DFT results

Formula, Symmetry, System, Functional, Remark, Result
Ba6MoO12W, No. 148, (10-10)-plane biaxial strain: +1%, TPSS, -, calculated direct band gap 2.804 eV
Ba2CdO6Se, No. 225, -, vdW-DF3-opt2, without LO-TO splitting, highest phonon wavenumber at q = 0 (without LO–TO splitting) 642 cm^-1
Ba2AgLiTe2F2, P-4m2, -, DFT-HSE06, -, E_onset (α = 10 μm⁻¹) 3.662 eV; spectral reflectance at 589 nm 16.39 %; n at 589 nm 2.361; extinction coefficient at 589 nm 0.000; n at 193 nm 1.528; extinction coefficient at 193 nm 1.749
RbLiMoO4, P31c, -0.5% biaxial strain in the (0001) plane, HSE06+BSE, -, Eb^exc of the direct-exciton ground state 3.176 eV; first bright exciton energy EX 4.210 eV; refractive index n at 589 nm with electron-hole interaction 1.723
Ba2O9SrTi3, No. 8, +1.5% [001]/[100] shear strain, DFT-r2SCAN, -, mean nearest-neighbor separation 2.071 Å; min. Ti–1NN distance 1.883 Å; maximum distance from Ti to its first-shell neighbors 2.126 Å
Ga2Sr, No. 191, -, DFT (LDA), -, "near-Fermi-level density of states (DOS, window half-width ≈ 0.2 eV) 0.451 states/eV per atom; Fermi-surface average of vF 5.449 10⁵ m/s"
Co3Fe3Pd2, No. 99, at 12 gigapascals, TM, -, "near-Fermi-level density of states (DOS, window half-width ≈ 0.2 eV) 0.562 states/eV per atom; spin polarisation near the Fermi level -49.58 %; largest local spin magnetic moment μ_spin 2.849 μB"
HfS4V, No. 164, -, rVV10, -, a-axis length 3.509 Å; cell parameter along the c axis 11.46 Å; density ρ 4.859 g/cm3; mean nearest-neighbor separation 2.485 Å
BaSn2Te3, No. 164, "P-3m1-type order, 17% pairs of dissimilar atoms", vdW-DF3-opt1, doubtful: it includes the strain energy of another functional's geometry, ΔEf -0.78 eV per atom
S2Se8Sn3V2, No. 156, -, PBEsol+DMFT, -, maximum long-time d-shell magnetic moment in the paramagnetic phase 1.276 μB; instantaneous d-shell moment (maximum over sites) 2.060 μB; quasiparticle mass enhancement 2.152
GeSc2Se4, -, sheet, r2SCAN+rVV10, doubtful, VBM depth below vacuum 5.28 eV
Al2GaP3, No. 9, uniaxial strain ∥ [100]: -1%, GFN1-xTB (tight binding), -, energy relative to the unstrained structure 0.638 meV atom⁻¹; tension-positive uniaxial stress -0.978 GPa
Co4MoPt, No. 216, (001)-plane biaxial strain: +1%, DFT-PBEsol, -, density ρ 12.45 g/cm3; mean nearest-neighbor separation 2.436 Å; min. Mo–1NN distance 2.690 Å; maximum distance from Mo to its first-shell neighbors 2.836 Å; strain along the (001) plane normal -0.802 %
CoIn2NiSb2, No. 160, -, DFT-r2SCAN, -, volume 19.7 Å3/atom
Sc6SiTe4S, C2/m, -, DFT-r2SCAN, -, density ρ 4.933 g/cm3; mean nearest-neighbor separation 2.720 Å; a-axis length 6.998 Å; b-axis length 12.34 Å; cell parameter along the c axis 6.993 Å; β (conventional cell) 110.5 °
BEuPd3, No. 221, -, DFT-HSE06, -, "near-Fermi-level density of states (DOS, window half-width ≈ 0.2 eV) 0.637 states/eV per atom; spin polarisation near the Fermi level 9.69 %; elastic stiffness constant C11 138.0 GPa; elastic stiffness constant C12 111.1 GPa; elastic stiffness constant C44 -23.30 GPa; largest local spin magnetic moment μ_spin 6.940 μB"
BaO6PbScTi, No. 216, -, PBEsol+U, -, "near-Fermi-level density of states (DOS, window half-width ≈ 0.2 eV) 0.642 states/eV per atom; largest local spin magnetic moment μ_spin 0.000 μB"
Nb5W2, R-3m, -, HISS, -, calculated bandgap 0.00 eV
Br2ClK3, No. 164, -, DFT-HSE06, -, density ρ 2.453 g/cm3; mean nearest-neighbor separation 3.263 Å; a-axis length 4.635 Å; cell parameter along the c axis 11.37 Å; K-site bond length averaged over the 6 nearest neighbours 3.280 Å
titanite-type CaGe2O5, No. 15, +1.8% [100]/[010] shear strain, PBEsol0, -, calculated direct band gap 5.306 eV
Mn4Pt2ZnCu, C222, -, SevenNet-l3i5 (machine-learned potential), -, lowest Γ-point phonon frequency excluding acoustic modes (imaginary reported as negative) -38.74 cm^-1
MoRh, No. 123, (001)-plane biaxial strain: -1.6%, DFT-r2SCAN, -, a-axis length 2.684 Å; cell parameter along the c axis 3.948 Å; density ρ 11.61 g/cm3; mean nearest-neighbor separation 2.684 Å; min. Rh–1NN distance 2.684 Å; maximum distance from Rh to its first-shell neighbors 2.738 Å
Al3FeRu4, No. 123, uniaxial strain ∥ [001]: -1.5%, DFT-PBEsol, -, total magnetic moment per atom 0.00 Bohr magnetons per atom
O4TiZr, No. 113, uniaxial strain ∥ [001]: +2%, r2SCAN+rVV10, -, volume 11.6 Å3/atom
YAgCuIn, F-43m, -, PET-OMat-S (machine-learned potential), -, lowest Γ-point phonon frequency excluding acoustic modes (imaginary reported as negative) 90.38 cm^-1
Li8Ni, No. 139, -, DFT-r2SCAN, doubtful, volume 17.0 Å3/atom
PbSn8, No. 139, -, DFT-r2SCAN, -, ΔEf 0.21 eV per atom
Cl2NbSe2, -, "2D slab, in-plane uniaxial ε = +2%, ⊥ shortest lattice translation, other dimensions kept constant", DFT-HSE06, -, conduction band minimum below the vacuum level 3.79 eV
cubic CaO3V, -, -, PBEsol+SOC, -, total magnetic moment per atom 0.06 Bohr magnetons per atom
layered perovskite MoO4Sr2, No. 139, -, RPA@r2SCAN, -, ΔEf -2.69 eV per atom
N8Si5Sn, No. 82, -, DFT (LDA), -, ΔEf -1.05 eV per atom
Ag3Ba2NiSi2, No. 156, at 2 gigapascals, HSEsol+SOC, -, volume 22.5 Å3/atom